[r2SCAN meta-GGA] MnCo2GaN [P4/mmm]: permittivity at 633 nm (ε1) = 5.2, permittivity at 633 nm (ε2) = 17
[r2SCAN meta-GGA] FeIr2 [I4/mmm]: permittivity at 633 nm (ε1) = -14, permittivity at 633 nm (ε2) = 41
[r2SCAN meta-GGA] Ca3Cu7Ga2 [R-3m]: permittivity at 633 nm (ε1) = -12, permittivity at 633 nm (ε2) = 12
[r2SCAN meta-GGA] Cr2GeC (chromium germanium carbide) [R-3m]: permittivity at 633 nm (ε1) = 1.4, permittivity at 633 nm (ε2) = 26
[r2SCAN meta-GGA] La2Rh4ZnGe3 [P-4m2]: permittivity at 633 nm (ε1) = 0.31, permittivity at 633 nm (ε2) = 17
[r2SCAN meta-GGA] Ta3Mo2B6 [Cmmm]: permittivity at 633 nm (ε1) = -3.3, permittivity at 633 nm (ε2) = 20
[r2SCAN meta-GGA] LaRh4As3 [P4/mmm]: permittivity at 633 nm (ε1) = -4.0, permittivity at 633 nm (ε2) = 17
[r2SCAN meta-GGA] VMnCoRu [F-43m]: permittivity at 633 nm (ε1) = 22, permittivity at 633 nm (ε2) = 41
[r2SCAN meta-GGA] Sc3RuRh2Al3 [P-62m]: permittivity at 633 nm (ε1) = 6.6, permittivity at 633 nm (ε2) = 13
[r2SCAN meta-GGA] Nb5Si3 [I4/mcm]: permittivity at 633 nm (ε1) = 1.2, permittivity at 633 nm (ε2) = 25
[r2SCAN meta-GGA] HoRu2SiC [Cmcm]: permittivity at 633 nm (ε1) = 3.6, permittivity at 633 nm (ε2) = 19
[r2SCAN meta-GGA] Rh2Ga3 [I4/mmm]: permittivity at 633 nm (ε1) = 3.1, permittivity at 633 nm (ε2) = 13
[r2SCAN meta-GGA] Mg2NiCu [Fm-3m]: permittivity at 633 nm (ε1) = -4.7, permittivity at 633 nm (ε2) = 20
[r2SCAN meta-GGA] TiFe4Al [F-43m]: permittivity at 633 nm (ε1) = -2.0, permittivity at 633 nm (ε2) = 26
[r2SCAN meta-GGA] ZrPd3Ge2 [Pmc21]: permittivity at 633 nm (ε1) = 3.6, permittivity at 633 nm (ε2) = 17
[r2SCAN meta-GGA] ZrNi3P2 [C2/m]: permittivity at 633 nm (ε1) = 4.5, permittivity at 633 nm (ε2) = 19
[r2SCAN meta-GGA] SrRh2SiAs [I4mm]: permittivity at 633 nm (ε1) = 1.2, permittivity at 633 nm (ε2) = 17
[r2SCAN meta-GGA] SrIrPdIn2 [P4/nmm]: permittivity at 633 nm (ε1) = -8.2, permittivity at 633 nm (ε2) = 15
[r2SCAN meta-GGA] Ga8Al3 [C2/m]: permittivity at 633 nm (ε1) = -64, permittivity at 633 nm (ε2) = 16
[r2SCAN meta-GGA] LaZn11 [I41/amd]: permittivity at 633 nm (ε1) = -10, permittivity at 633 nm (ε2) = 48
[r2SCAN meta-GGA] Mo5Rh6Pd [Immm]: permittivity at 633 nm (ε1) = -12, permittivity at 633 nm (ε2) = 45
[r2SCAN meta-GGA] MgIn2Sn3 [Cmmm]: permittivity at 633 nm (ε1) = -33, permittivity at 633 nm (ε2) = 31
[r2SCAN meta-GGA] HfTi3Sb2As2 [P3m1]: permittivity at 633 nm (ε1) = 5.1, permittivity at 633 nm (ε2) = 18
[r²SCAN+U] CeBi2O4Te [P4/mmm]: permittivity at 633 nm (ε1) = 11, permittivity at 633 nm (ε2) = 5.7